Calculated properties

The Ti_{Zr}–C_{O} center in monoclinic ZrO₂ (charge +1, spin 1/2, on the O site with 3 Zr at a mean 2.09 Å, about C1 symmetry, nucleus: Zr with 6 O at 2.04 to 2.28 Å and 1 C at 2.39 Å, 2.39 Å from the atom with the most spin) was studied in PBEsol on HSE06 geometries (remark: hardly checked against measurements for such a metal; this charge is never the stable one; the isotropic part is numerically unsure by about 3 MHz; the isotropic part lacks core polarization), where its isotropic ⁹¹Zr hyperfine coupling a equals -9.59 MHz.
The Sr_{Hf}–Si_{Hf} center in HfZrO₄ (No. 7) (polar orthorhombic phase, Hf and Zr in alternate (001) planes, charge -1, spin 1/2, about C1 symmetry, nucleus: Zr with 7 O at 2.05 to 2.27 Å, 2.27 Å from the atom with the most spin) was studied in r2SCAN on HSE06 geometries (remark: this charge is never the stable one; the isotropic part is numerically unsure by about 3 MHz; the isotropic part lacks core polarization; in a test radical the isotropic part was over 25% off the all-electron value), where its isotropic ⁹¹Zr hyperfine coupling a equals 9.16 MHz.
The Hᵢ–Zr_{Hf} center in monoclinic HfO₂ (No. 14) (charge 0, spin 1/2, about C1 symmetry, nucleus: Zr with 7 O at 2.14 to 2.25 Å and 1 H at 2.34 Å, part of the defect and with the most spin) was studied in r2SCAN on HSE06 geometries (remark: hardly checked against measurements for such a metal; this charge is never the stable one; much of the isotropic part may be the PAW potential's error; the isotropic part is numerically unsure by about 3 MHz; the orbital term is left out, and may be large; the isotropic part lacks core polarization; in a test radical the isotropic part was over 25% off the all-electron value), where its isotropic ⁹¹Zr hyperfine coupling a equals 69.0 MHz.